| crystal | symmetry | system | functional | net spin on all the Si atoms [electrons] | net spin on all the Sn atoms [electrons] | net spin on all the Zn atoms [electrons] |
|---|---|---|---|---|---|---|
| diamond cubic Si | Fd-3m | Sn on Si's site next to Zn on Si's site, charge -1, spin 1/2, about C3v symmetry | DD-PBE0 on HSE06 geometries | 0.59 | 0.27 | 0.14 |